Simulation summary

- HfTe in No. 109: SCAN V/N 22.9 Å^3/atom
- AgCuGa₂TeS₃ in No. 8: DFT (PBEsol) V/N 21.4 Å^3/atom
- V₆PtNi in No. 200: DFT (r2SCAN) V/N 13.1 Å^3/atom
- Na₂LiGaI₄ in No. 139: DFT (LDA) V/N 29.6 Å^3/atom
- BaCoAsO6 in P312: MACE-MPA-0+D3(BJ) (machine-learned potential) V/N 13.5 Å^3/atom
- Sr₂YAuO₆ in No. 225: DFT (r2SCAN) V/N 14.1 Å^3/atom
- Pt₂Ag₂Zn in No. 139: hybrid DFT (HSE06) V/N 15.7 Å^3/atom
- Zn₂Al in No. 65: HISS V/N 15.5 Å^3/atom
- Mg2Cd2Hg2TeS5 in C2, -3% uniaxial strain along [010]: DFT (PBEsol) V/N 25.5 Å^3/atom
- KCu₂SbSe₄ in No. 121: DFT (PBEsol) V/N 25.9 Å^3/atom
- TaW₂Ga in No. 123: MS-PBEl V/N 15.9 Å^3/atom
- SrLaKSSe₂ in No. 63: r2SCAN+D3(BJ)-ATM V/N 60.7 Å^3/atom
- Cs₃NbSe₃Te in No. 160: vdW-DF3-opt2 V/N 39.8 Å^3/atom
- P₄SeS in No. 2: HSE06+D3(BJ) V/N 21.0 Å^3/atom
- CaAl₄ in No. 139: MS1 V/N 21.4 Å^3/atom
- magnesium germanium arsenide (MgGeAs₂) in No. 122: DFT (PBEsol) V/N 24.6 Å^3/atom